{"compound": "RbHS", "space_group": "R3m", "system": "(11-20) surface, 10.3 Å film", "method": "r2SCAN+D3(BJ)", "CBM depth below vacuum [eV]": 1.3}
{"compound": "Ru3Co2Ni2", "space_group": "R-3m", "method": "r2SCAN meta-GGA", "lattice constant a [Å]": 2.604, "length of lattice vector c [Å]": 43.86, "crystallographic density Dx [g/cm^3]": 10.42, "⟨dNN⟩ [Å]": 2.553, "minimum atomic pair distance r_min [Å]": 2.472}
{"compound": "InN", "space_group": "F-43m", "system": "Hg_In, 1 in every 16 substituted", "method": "HSE06 hybrid DFT", "theoretical widest DOS gap near the Fermi level EF [eV]": 0.274, "theoretical occupied-unoccupied gap [eV]": 0.000, "experimental value": "undoped InN (zincblende, F-43m): band gap 0.61 eV (direct)"}
{"compound": "PdV2S2Se4", "space_group": "C2/m", "system": "free-standing 2D crystal, 1L", "method": "rVV10", "energy of cleavage [J m-2]": 0.5}
{"compound": "WCrFeAl", "space_group": "F-43m", "method": "PET-OMat-S (machine-learned potential)", "polycrystalline longitudinal sound velocity [km s⁻¹]": 5.913, "transverse wave speed cT in a polycrystalline solid [km s⁻¹]": 3.264, "θD from the mean sound velocity [K]": 460.4}
{"compound": "BaNi4Ga6", "space_group": "P-6m2", "system": "neutral H_i, 33-atom simulation cell", "method": "r2SCAN+rVV10", "DOS near EF (about ±0.4 eV) [states/eV per atom]": 0.374}
{"compound": "AgCuHgSiSe4", "space_group": "I-4", "system": "Bi_Hg, 1 in every 4 substituted", "method": "r2SCAN meta-GGA", "lattice constant a [Å]": 6.018, "length of lattice vector c [Å]": 10.83, "avg. dopant–NN distance (4 neighbors) [Å]": 2.871, "atomic volume change ΔΩ/Ω0 [%]": 1.796}
{"compound": "SrCuP", "space_group": "P-6m2", "system": "neutral Cu_P, 24-atom simulation cell", "method": "HSE06 hybrid DFT", "DOS near EF (about ±0.4 eV) [states/eV per atom]": 0.274}